HSE06 on r²SCAN geometries predicts that an In atom (bonded to 6 O; to 5 O without the defect; 3.45 Å from the defect) at interstitial H (charge -1; as a hydroxyl; nearest metals Ga at 2.4 Å, In at 2.5 Å, In at 2.7 Å, In at 2.9 Å and In at 3.0 Å) in amorphous In-Ga oxide (In:Ga = 2:1) (remark: such values missed their lab check, which had only other elements; a learned potential made the glass; the structure isn't a minimum in HSE06; it may ionize in a larger cell; metals trap two of the electrons, and in HSE06 such forms are almost never as stable as charge +1) has a ¹¹⁵In nuclear quadrupole coupling constant (C_Q) of -432 MHz.
LAK on r²SCAN geometries gives an In atom (bonded to 6 O; 3.97 Å from the defect) at interstitial H (charge -1; as H on metal; nearest metals Ga at 1.8 Å, In at 1.9 Å, Zn at 3.0 Å, In at 3.4 Å and In at 3.4 Å) in amorphous mixed oxide of indium, gallium and zinc in the atomic proportions 3:1:1 (remark: such values missed their lab check, which had only other elements; a learned potential made the glass; usually not the lowest form at this charge) a ¹¹⁵In nuclear quadrupole coupling constant (C_Q) of 116 MHz.
r2SCAN gives an In atom (bonded to 5 O; 2.42 Å from the defect) at an O vacancy (charge +2; the missing O was bonded to 3 In and 1 Zn; nearest metals Zn at 1.3 Å, In at 2.3 Å, In at 2.4 Å, In at 2.9 Å and Zn at 3.2 Å) in amorphous oxide of In and Zn in the atomic ratio 5:1 (remark: such values missed their lab check, which had only other elements; a learned potential made the glass; includes a lasting rearrangement of the glass) a ¹¹⁵In nuclear quadrupole coupling constant (C_Q) of -327 MHz and an asymmetry ηQ of the quadrupole coupling tensor of 0.73.
r2SCAN predicts that an In atom (bonded to 5 O; to 6 O without the defect; 2.40 Å from the defect) at an O vacancy (charge +2; the missing O was bonded to 3 In and 1 Zn; nearest metals Zn at 2.0 Å, In at 2.4 Å, In at 2.5 Å, In at 2.6 Å and In at 3.3 Å) in amorphous oxide of In and Zn in the atomic ratio 2:1 (remark: such values missed their lab check, which had only other elements; a learned potential made the glass) has a ¹¹⁵In nuclear quadrupole coupling constant (C_Q) of 180 MHz and an asymmetry ηQ of the quadrupole coupling tensor of 0.48.
HSE06 on r²SCAN geometries gives an In atom (bonded to 7 O at 2.17 to 2.52 Å) in amorphous InGaZnO4 quenched at 3 K/ps (defect-free, quenched sample 6) (remark: such values missed their lab check, which had only other elements; a learned potential made the glass) a ¹¹⁵In nuclear quadrupole coupling constant (C_Q) of -202 MHz.
HSE06 on r²SCAN geometries gives an In atom (bonded to 5 O; 2.96 Å from the defect) at interstitial H (charge -1; as H on metal; nearest metals Zn at 1.6 Å, In at 2.4 Å, Ga at 2.9 Å, In at 3.0 Å and In at 3.0 Å) in amorphous mixed oxide of indium, gallium and zinc in the atomic proportions 4:1:1 (remark: such values missed their lab check, which had only other elements; a learned potential made the glass; usually not the lowest form at this charge) a ¹¹⁵In nuclear quadrupole coupling constant (C_Q) of 185 MHz.
r2SCAN gives an In atom (bonded to 6 O; to 7 O without the defect; 3.52 Å from the defect) at interstitial H (charge -1; as H on metal; nearest metals Zn at 1.7 Å, Zn at 1.7 Å, In at 3.2 Å, In at 3.2 Å and Zn at 3.5 Å) in amorphous mixed oxide of indium, gallium and zinc in the atomic proportions 2:1:2 (remark: such values missed their lab check, which had only other elements; a learned potential made the glass; usually not the lowest form at this charge) a ¹¹⁵In nuclear quadrupole coupling constant (C_Q) of -194 MHz and an asymmetry ηQ of the quadrupole coupling tensor of 0.48.
HSE06 on r²SCAN geometries predicts that an In atom (bonded to 6 O; 3.71 Å from the defect) at an O vacancy (charge 0; the missing O was bonded to 1 In and 2 Ga; nearest metals In at 1.6 Å, Ga at 1.8 Å, Ga at 2.1 Å, In at 2.9 Å and In at 3.6 Å) in amorphous mixed oxide of indium, gallium and zinc in the atomic proportions 2:3:1 (remark: such values missed their lab check, which had only other elements; a learned potential made the glass) has a ¹¹⁵In nuclear quadrupole coupling constant (C_Q) of -191 MHz.
r2SCAN gives an In atom (with a share of the trapped electrons; neighbours O at 2.10, 2.15, 2.22 and 2.37 Å; nearest metal Zn at 2.77 Å; 1.71 Å from the defect) at an O vacancy (charge 0; the missing O was bonded to 2 In, 1 Ga and 1 Zn; nearest metals In at 1.7 Å, Zn at 1.9 Å, Ga at 2.1 Å, In at 2.7 Å and Zn at 3.7 Å) in amorphous mixed oxide of indium, gallium and zinc in the atomic proportions 2:1:3 (remark: such values missed their lab check, which had only other elements; a learned potential made the glass) a ¹¹⁵In nuclear quadrupole coupling constant (C_Q) of -187 MHz and an asymmetry ηQ of the quadrupole coupling tensor of 0.76.
r2SCAN gives an In atom (bonded to 6 O at 2.09 to 2.51 Å) in amorphous In-Ga oxide (In:Ga = 1:1) (defect-free, quenched sample 8) (remark: such values missed their lab check, which had only other elements; a learned potential made the glass; the sign means little, as η is near 1) a ¹¹⁵In nuclear quadrupole coupling constant (C_Q) of 189 MHz and an asymmetry ηQ of the quadrupole coupling tensor of 0.93.
HSE06 on r²SCAN geometries predicts that an In atom (bonded to 6 O; to 5 O without the defect; 3.83 Å from the defect) at an O vacancy (charge +2; the missing O was bonded to 2 In and 1 Ga; nearest metals Ga at 2.1 Å, In at 2.4 Å, In at 2.4 Å, Zn at 2.9 Å and In at 3.5 Å) in amorphous mixed oxide of indium, gallium and zinc in the atomic proportions 10:1:1 (remark: such values missed their lab check, which had only other elements; a learned potential made the glass) has a ¹¹⁵In nuclear quadrupole coupling constant (C_Q) of 314 MHz.
HSE06 on r²SCAN geometries gives an In atom (bonded to 4 O at 2.02 to 2.14 Å) in amorphous In-Ga-Zn oxide (In:Ga:Zn = 1:1:2) (defect-free, quenched sample 7) (remark: such values missed their lab check, which had only other elements; a learned potential made the glass) a ¹¹⁵In nuclear quadrupole coupling constant (C_Q) of 237 MHz.
HSE06 on r²SCAN geometries predicts that an In atom (bonded to 6 O at 2.09 to 2.36 Å) (the lower in coupling of 2 such) in amorphous mixed oxide of indium, gallium and zinc in the atomic proportions 3:2:1 (defect-free, quenched sample 5) (remark: such values missed their lab check, which had only other elements; a learned potential made the glass) has a ¹¹⁵In nuclear quadrupole coupling constant (C_Q) of -260 MHz.
r2SCAN gives an In atom (bonded to 6 O at 2.03 to 2.51 Å) in amorphous oxide of In and Ga in the atomic ratio 3:1 (defect-free, quenched sample 7) (remark: such values missed their lab check, which had only other elements; a learned potential made the glass; the sign means little, as η is near 1) a ¹¹⁵In nuclear quadrupole coupling constant (C_Q) of -345 MHz and an asymmetry ηQ of the quadrupole coupling tensor of 0.93.
LAK on r²SCAN geometries predicts that an In atom (bonded to 6 O; 3.85 Å from the defect) at interstitial H (charge -1; as a hydroxyl; nearest metals Zn at 2.4 Å, Zn at 2.4 Å, Zn at 2.6 Å, Zn at 2.8 Å and In at 2.9 Å) in amorphous oxide of In and Zn in the atomic ratio 1:5 (remark: such values missed their lab check, which had only other elements; a learned potential made the glass; it may ionize in a larger cell; metals trap two of the electrons, and in HSE06 such forms are almost never as stable as charge +1) has a ¹¹⁵In nuclear quadrupole coupling constant (C_Q) of 134 MHz.
HSE06 on r²SCAN geometries predicts that an In atom (bonded to 5 O; 3.37 Å from the defect) at interstitial H (charge +1; as a hydroxyl; nearest metals Zn at 2.3 Å, Zn at 2.4 Å, Zn at 2.6 Å, Zn at 2.6 Å and Zn at 2.6 Å) in amorphous oxide of In and Zn in the atomic ratio 1:2 (remark: such values missed their lab check, which had only other elements; a learned potential made the glass; the sign means little, as η is near 1) has a ¹¹⁵In nuclear quadrupole coupling constant (C_Q) of -304 MHz.